Crystal; Space group; Case; Method; Remark; Result
Ba2LaTaO6 (barium lanthanum tantalum oxide); R-3, #148; rhenium on the tantalum site, 1 in 4; r²SCAN; doubtful; substitutional energy 5.6 eV
CsPbBiCl6 (cesium lead bismuth chloride); P312, #149; -; r²SCAN+rVV10; -; theoretical lowest direct bandgap 3.935 eV
CaZn2GaAl intermetallic; Imm2, #44; (1 0 0) surface plane, 12.2 Å film; optB86b-vdW; -; WF 4.1 eV
Cu2Pd8Pt intermetallic; C2/m, #12; -; MACE-MPA-0 (machine-learned potential); -; Debye temperature derived from elastic moduli 287.0 K
Ba3Sn2BiO9; P-3m1; neutral Sn vacancy, 30-atom cell, from the pure elements; r²SCAN+SOC; doubtful: it includes the strain energy of another functional's geometry; defect formation enthalpy ΔH_f 9.2 eV
chalcopyrite MgSiAs2; I-42d, #122; silver on the silicon site, 1 in 16; LDA; doubtful; "total spin moment per cell 0.008 μ_B; largest on-site spin moment 0.000 μ_B"
Ba2CaAu intermetallic; R3m, #160; neutral barium vacancy (12-fold site), 28-atom cell; HSE06; -; density of electronic states g(E) within roughly 0.4 eV on either side of the Fermi level 0.931 states/eV per atom
YMn2Al5 intermetallic; I4/mmm, #139; neutral yttrium-on-aluminum antisite (12-fold site), 32-atom cell, from the pure elements; HSE06; doubtful: it includes the strain energy of another functional's geometry; defect formation enthalpy ΔH_f 1.4 eV
BaNiF6 (barium nickel fluoride); -; film with its surfaces parallel to the (11-20) planes, about 11 Å thick; HSE12; -; theoretical VBM–CBM gap 4.4 eV
ZnTiSiO5; Cc; Al substituting for Si, 1 in 4; vdW-DF-cx; -; "total spin moment per cell 1 μ_B; largest on-site spin moment 0.668 μ_B"
Rh2Au3Zn4 intermetallic; P-3m1, #164; (10-10) surface plane, 3.7 Å film; HSE06; doubtful; density of electronic states g(E) within roughly 0.2 eV on either side of the Fermi level 0.282 states/eV per atom
ZrCuSn intermetallic; P-6m2, #187; (11-20) surface plane, 4.4 Å film; r²SCAN; -; "average nearest-neighbor distance ⟨d_NN⟩ 2.749 Å; film thickness (nucleus to nucleus) 2.959 Å; shortest nearest-neighbor distance 2.743 Å"
Ag4Al3 intermetallic; I4/mmm, #139; -; r²SCAN+D4; doubtful; density of electronic states g(E) within roughly 0.2 eV on either side of the Fermi level 0.246 states/eV per atom
MgTe2 (magnesium telluride); Pnnm, #58; -; HSE06; -; theoretical VBM–CBM gap 1.5 eV
BaAu2GaGe (barium gold gallium germanide); I-4m2, #119; -; SevenNet-0 (machine-learned potential); -; "G_Hill 15.35 GPa; modulus of elasticity (Hill average) 42.65 GPa; stiffness matrix element C11 86.72 GPa; stiffness matrix element C12 54.26 GPa; stiffness matrix element C13 55.37 GPa; stiffness matrix element C33 77.47 GPa"
YNb2Fe2; I4/mmm; -; r²SCAN; -; "a 4.255 Å; cell parameter along the c axis 9.746 Å"
Y2Se3 (yttrium selenide); C2/m, #12; neutral yttrium vacancy (site 2 of 3), 30-atom cell, Se-rich; HSE06; doubtful: it includes the strain energy of another functional's geometry; defect formation enthalpy ΔH_f 4.2 eV
LaY2Sc2 intermetallic; -; film with its surfaces parallel to the (101) planes, about 12 Å thick (on the ordered crystal's own axes), with Hf for the outermost Sc; r²SCAN; -; density of electronic states g(E) within roughly 0.2 eV on either side of the Fermi level 1.454 states/eV per atom
PdTa2S4Se2; C2/m, #12; -; MS1; -; density of electronic states g(E) within roughly 0.4 eV on either side of the Fermi level 0.133 states/eV per atom
ordered Ga0.25Al0.75As0.5Sb0.5; R3m, #160; tin on the arsenic site (next to 4 Al), 1 in 8; revTPSS; -; theoretical HOMO-LUMO gap 0.000 eV
Pt2Ni2Cu5Al intermetallic; C2, #5; -; r²SCAN+rVV10; -; density of electronic states g(E) within roughly 0.4 eV on either side of the Fermi level 0.507 states/eV per atom
Sc3RuGa2Al2Zn; Amm2, #38; -; r²SCAN; -; atomic volume 17 A^3/atom
LaZn2Al2 intermetallic; I4/mmm, #139; mercury on the aluminum site, 1 in 10; PET-OMat-S (machine-learned potential); -; substitutional energy 0.4 eV
ordered Mg0.5Zn0.25Cd0.25S; Cm, #8; -; HSEsol; -; theoretical VBM–CBM gap 3.2 eV